DFT results

formula	space group	case	functional	energy relative to the unstrained cell [meV/atom]	uniaxial stress, positive in tension [GPa]
ordered Ta0.5Nb1.5AsBi	Pmm2, no. 25	+4.5% uniaxial strain parallel to [001]	DFT (PBEsol)	14.10	4.949